Computed values

Q: What does DFT (r2SCAN) give for RhInSn2 (Cmcm)?
A: The mean Bader atomic volume of rhodium is 20.5 Å^3, the mean Bader atomic volume of indium is 21.1 Å^3 and the mean Bader atomic volume of tin is 22.2 Å^3.

Task: estimate the DFT (r2SCAN) result for MgNiSn (F-43m).
Answer: mean Bader atomic volume of magnesium 6.3 Å^3, mean Bader atomic volume of nickel 21.0 Å^3 and mean Bader atomic volume of tin 28.5 Å^3

Q: What does DFT (r2SCAN) give for Sr4Y3F17 (P1)?
A: The mean Bader atomic volume of strontium is 16.0 Å^3, the mean Bader atomic volume of yttrium is 11.4 Å^3 and the mean Bader atomic volume of fluorine is 13.3 Å^3.

Q: What does DFT (r2SCAN) give for Sc6Zn5Sn (Cmmm)?
A: The mean Bader atomic volume of scandium is 12.5 Å^3, the mean Bader atomic volume of zinc is 24.4 Å^3 and the mean Bader atomic volume of tin is 32.9 Å^3.